Simulation summary

Q: What does PBE+U give for Na4SbCoO5 (space group Cmcm, #63)?
A: The calculated gap between filled and empty bands at the mesh's k-points, which can be wider than the band gap (0 if under 0.1 eV) is 0.00 eV.

Q: What does PBE+U give for Li4BiNi3O8 (space group R-3m)?
A: The calculated gap between filled and empty bands at the mesh's k-points, which can be wider than the band gap (0 if under 0.1 eV) is 0.00 eV.

Task: estimate the DFT (r2SCAN) result for AgCr3F10 (space group P6_3mc, #186).
Answer: calculated gap between filled and empty bands at the mesh's k-points, which can be wider than the band gap (0 if under 0.1 eV) 2.45 eV

Task: estimate the DFT (r2SCAN) result for Lu2FeO4 (space group Cmce, #64).
Answer: calculated gap between filled and empty bands at the mesh's k-points, which can be wider than the band gap (0 if under 0.1 eV) 0.56 eV

Task: estimate the DFT (r2SCAN) result for Na6TiCr2F18 (space group P321).
Answer: calculated gap between filled and empty bands at the mesh's k-points, which can be wider than the band gap (0 if under 0.1 eV) 0.70 eV

Q: What does PBE+U give for K2NbVO6 (space group P4/mmm, #123)?
A: The calculated gap between filled and empty bands at the mesh's k-points, which can be wider than the band gap (0 if under 0.1 eV) is 0.23 eV.

Task: estimate the PBE+U result for Mn5NiO8 (space group P1, #1).
Answer: calculated gap between filled and empty bands at the mesh's k-points, which can be wider than the band gap (0 if under 0.1 eV) 0.93 eV

Q: What does DFT (r2SCAN) give for V2InSe2O10 (space group P1, #1)?
A: The calculated gap between filled and empty bands at the mesh's k-points, which can be wider than the band gap (0 if under 0.1 eV) is 0.00 eV.